ordered W0.5Mo0.5S2 (P-6m2), ε_biax = +1.5% in the (0001) plane by GFN1-xTB (tight binding) (remark: doubtful: it relaxed to a cell whose proportions differ from the given one's by over 8%) -> volume 17.7 Å³ per atom